We ran strained cells' levels (r2SCAN, without spin-orbit coupling) on BaCdZnSb2 [Pnma] (temperature: 600, bands: hse06, carriers: electrons, doping: 19) and found that its deformation potential Ξ of the conduction band is 3.3 eV. We ran strained cells' levels (r2SCAN, without spin-orbit coupling) on HgSe2 [P3121] (temperature: 600, bands: hse06, carriers: electrons, doping: 19) and found that its deformation potential Ξ of the conduction band is 1.0 eV. When B2O3 [Pbcn] (temperature: 300, bands: hse06, carriers: electrons, doping: 19) is calculated with strained cells' levels (r2SCAN, without spin-orbit coupling), the deformation potential Ξ of the conduction band is 10.0 eV. When In₂Ga₂SiTe₄ [C2, No. 5] (temperature: 600, bands: hse06, carriers: electrons, doping: 19) is calculated with strained cells' levels (r2SCAN, without spin-orbit coupling), the deformation potential Ξ of the conduction band is 3.5 eV. We ran strained cells' levels (r2SCAN, without spin-orbit coupling) on Se2S [P21/c] (temperature: 900, bands: hse06, carriers: electrons, doping: 19) and found that its deformation potential Ξ of the conduction band is 2.3 eV. When chalcopyrite MgSnSb₂ (temperature: 900, bands: hse06, carriers: electrons, doping: 19) is calculated with strained cells' levels (r2SCAN, without spin-orbit coupling), the deformation potential Ξ of the conduction band is 4.6 eV. When AgAs₂ [P2₁/c, No. 14] (temperature: 600, bands: hse06, carriers: electrons, doping: 19) is calculated with strained cells' levels (r2SCAN, without spin-orbit coupling), the deformation potential Ξ of the conduction band is 3.1 eV. We ran strained cells' levels (r2SCAN, without spin-orbit coupling) on NiAs-type MgPo and found that its deformation potential Ξ of the conduction band is 3.6 eV.